DFT results

When HgLiMg₃ (space group Cmcm, #63) is calculated with r2SCAN, for the best-conducting or the mean polarisation, the energy of the lowest plasmon for the best-conducting or the mean polarisation is 9.97 eV. When GeOsSc (space group P-62m, #189) is calculated with r2SCAN, for the best-conducting or the mean polarisation (remark: above a zero of ε1 at 0.79 eV that is too damped to count), the energy of the lowest plasmon for the best-conducting or the mean polarisation is 19.69 eV. When La₃Sn₄ (space group Cmcm, #63) is calculated with r2SCAN, for the best-conducting or the mean polarisation (remark: above a zero of ε1 at 0.32 eV that is too damped to count), the energy of the lowest plasmon for the best-conducting or the mean polarisation is 12.76 eV. We ran r2SCAN, for the best-conducting or the mean polarisation on HfIrTi (space group Imma, #74) (remark: above a zero of ε1 at 0.64 eV that is too damped to count) and found that its energy of the lowest plasmon for the best-conducting or the mean polarisation is 15.77 eV. We ran r2SCAN, for the best-conducting or the mean polarisation on GaHf₃N₂ (space group P6₃/mmc, #194) (remark: above a zero of ε1 at 0.42 eV that is too damped to count) and found that its energy of the lowest plasmon for the best-conducting or the mean polarisation is 15.81 eV. We ran r2SCAN+rVV10, for the best-conducting or the mean polarisation on Mn₃Pd₇ (space group C2/m, #12) (remark: above a zero of ε1 at 1.80 eV that is too damped to count) and found that its energy of the lowest plasmon for the best-conducting or the mean polarisation is 8.13 eV. When NaCl-type TeY is calculated with r2SCAN, for the best-conducting or the mean polarisation (remark: above a zero of ε1 at 2.34 eV that is too damped to count), the energy of the lowest plasmon for the best-conducting or the mean polarisation is 16.00 eV. When Al₃AuNb₂ (space group P4/mmm, #123) is calculated with r2SCAN, for the best-conducting or the mean polarisation (remark: above a zero of ε1 at 2.76 eV that is too damped to count), the energy of the lowest plasmon for the best-conducting or the mean polarisation is 17.38 eV.